We ran DFT-HSE06 on an orthorhombic CaMgNi2In4(010) slab in Amm2, orthorhombic (6.3 Å film) and found that its computed band gap Eg is 0.00 eV.
We ran DFT-HSE06 on the (010) surface of Sr2OTe in Cmcm (14.6 Å film) and found that its ionization potential is 2.75 eV.
We ran r2SCAN+SOC on a monoclinic In4Sn5(010) slab in C2/m, monoclinic (4.8 Å film) and found that its WF is 4.42 eV.
When a neutral vacant O site (site 1 of 2) in orthorhombic PbZrO3 in Imma, orthorhombic (30-atom cell) is calculated with DFT-PBEsol (remark: doubtful: this method may have relaxed the cell to another structure than the given one), the computed widest DOS gap near the Fermi level EF is 1.526 eV and the computed E_gap (HOMO-LUMO) is 0.247 eV.